Er2Fe2Si2C (space group C2/m) by r²SCAN → net moment without 4f moments 0.00 μB per formula unit
orthorhombic LaAg2Bi2 (space group Cmcm) by r2SCAN+rVV10 → mean Bader basin volume (La) 23.6 Å³, mean Bader basin volume (Ag) 19.7 Å³, mean Bader basin volume (Bi) 33.1 Å³
tetragonal Sr2MgAu3In4 (space group P-4m2) by r²SCAN → states at Fermi level with spin-orbit coupling 0.49 per eV per atom
ZnMo2O4 (space group P-1) by r2SCAN+U → elastic constant (C24) 36.7 GPa, elastic constant (C25) 3.7 GPa, elastic constant (C26) 0.2 GPa, elastic constant (C34) 19.4 GPa, elastic constant (C35) 3.8 GPa, elastic constant (C36) 1.2 GPa
La2H4Po (space group R-3m) by r²SCAN → volume 17 Å³/atom
tetragonal Ba4PuCl10 (space group I4/m) by r2SCAN+rVV10 → electron mass (in the ab plane) 1.1 m_e, electron mass (along c) 0.76 m_e
LaY2Pd (space group Cmcm) by r²SCAN → resistivity times mean free path along worst axis 31.2 ×10⁻¹⁶ Ω m², spin polarisation of current 9 %
monoclinic KBC9N3F5 (space group P21/c) by r²SCAN → field gradient Vzz (K) 0.89 ×10²¹ V/m², field gradient's asymmetry (K) 0.22, quadrupole coupling size (K) 1.30 MHz, highest NQR line (K) 0.655 MHz, field gradient Vzz (B) -0.62 ×10²¹ V/m², field gradient's asymmetry (B) 0.07
trigonal Fr2LiMnH6 (space group P-3m1) by HSE → theoretical least direct gap 2.76 eV, theoretical band gap with spin-orbit coupling 2.75 eV
monoclinic MgMnScS4 (space group C2/c) by r²SCAN → nearest neighbours (Mn–S) 2.38 Å, nearest neighbours (Mg–S) 2.44 Å, nearest neighbours (Sc–S) 2.55 Å
tetragonal MoCrCo2 (space group P4/mmm) by r²SCAN → permittivity at 633 nm (ε1) 1.2, permittivity at 633 nm (ε2) 38
TbB3O6 (space group Pbcn) by r2SCAN shifted to the HSE06 gap → refractive index at 589 nm (along a) 1.74, refractive index at 589 nm (along b) 1.71, refractive index at 589 nm (along c) 1.74
rhombohedral Sc8As3Se4S (space group R-3m) by r²SCAN → width of hyperbolic range 0.00 eV, mean interband ε2 from 800 to 2500 nm 7.6
tetragonal Y4ScIn5 (space group P4/mmm) by r²SCAN → states at the Fermi level per eV per atom of its element (Y 4d) 0.64, states at the Fermi level per eV per atom of its element (Sc 3d) 0.77, states at the Fermi level per eV per atom of its element (In 5s) 0.052, states at the Fermi level per eV per atom of its element (In 5p) 0.16
cubic Na2Mg2P3O9N (space group P213) by r²SCAN → nearest neighbours (P–O) 1.52 Å, nearest neighbours (P–N) 1.75 Å, nearest neighbours (Mg–O) 2.01 Å, nearest neighbours (Na–O) 2.31 Å
CaLa3Au2 (space group Pmc21) by r²SCAN (remark: metallic, and in good metals electrons carry most of the heat) → bulk over shear modulus 3.00, longitudinal sound speed 2.83 km/s, transverse sound speed 1.36 km/s, mean sound speed 1.53 km/s, Debye temperature 146 K, minimum lattice thermal conductivity 0.32 W/(m K)
orthorhombic Sc2ZrN3 (space group Immm) by r²SCAN → elastic constant (C11) 464 GPa, elastic constant (C12) 110 GPa, elastic constant (C13) 116 GPa, elastic constant (C22) 479 GPa, elastic constant (C23) 113 GPa, elastic constant (C33) 458 GPa
Ba6Ga3O (space group P21) by r²SCAN → elastic constant (C11) 29.5 GPa, elastic constant (C12) 10.8 GPa, elastic constant (C13) 17.6 GPa, elastic constant (C22) 29.8 GPa, elastic constant (C23) 4.3 GPa, elastic constant (C33) 26.9 GPa
rhombohedral Ca3La3YS8 (space group R-3m) by r2SCAN+rVV10 (remark: metallic, and in good metals electrons carry most of the heat) → bulk over shear modulus 1.68, longitudinal sound speed 5.43 km/s, transverse sound speed 3.13 km/s, mean sound speed 3.47 km/s, Debye temperature 352 K, minimum lattice thermal conductivity 0.75 W/(m K)
triclinic C10H20O3S2 (space group P-1) by r2SCAN+rVV10 → mean Bader charge (C) 0.27 e, mean Bader charge (H) 0.04 e, mean Bader charge (O) -1.12 e, mean Bader charge (S) -0.05 e
Ca(AsF6)F (space group P-1) by r²SCAN → electrons per atom (filled shells, As 4s) 0.6, band centre from the valence band top (filled shells, As 4s) -9.13 eV, electrons per atom (filled shells, As 4p) 0.9, band centre from the valence band top (filled shells, As 4p) -5.40 eV, electrons per atom (filled shells, F 2p) 5.6, band centre from the valence band top (filled shells, F 2p) -2.18 eV
orthorhombic Y4InSn3 (space group Pmm2) by r²SCAN → colour CIELAB (L*) 72, colour CIELAB (a*) 1, colour CIELAB (b*) -1, colour CIELAB (C*) 2
orthorhombic Y6Ru5Ga (space group Immm) by r²SCAN → permittivity at 633 nm (ε1) -4.4, permittivity at 633 nm (ε2) 13
Mg3CrBr8 (space group C2/m) by r2SCAN+U+rVV10 → formation energy -1.5 eV/atom